Computed values

rhodium at the (10-12)[1-210] symmetric tilt grain boundary in hcp ruthenium (one segregated atom for every 0.69 nm² of boundary) was studied in DFT (PBEsol) (remark: the same calculation in r2SCAN missed its lab check), where its ΔE_seg for the most stable segregation site, bulk Ru substitutional reference (negative = attractive) equals -0.08 eV. Within r2SCAN meta-GGA, Al at the coincidence interface of Ru(0001) with Si-terminated 3C-SiC(111) (substituting for Ru 1.2 Å from the interface plane, one solute atom per 0.76 nm², matched at 4:3 surface cells, rotated by 30°, SiC strained by 1.4% and 1.4%) (remark: not checked against measurements; an idealized interface, with no sites tried inside the SiC) is found to have a ΔE_seg (bulk Ru substitutional reference, negative = exothermic segregation) of -0.23 eV. interfacial S at coincident Ru(0001)/TaN(0001) (WC type, N-terminated) (substituting on the most compressed Ru site, one solute atom per 1.01 nm², matched at 16:13 surface cells, rotated by 13.9°, TaN strained by 2.2% and 2.2%) was studied in r2SCAN meta-GGA (remark: not checked against measurements; an idealized interface, with no sites tried inside the TaN), where its ΔE_seg (bulk Ru substitutional reference, negative = exothermic segregation) equals -1.64 eV.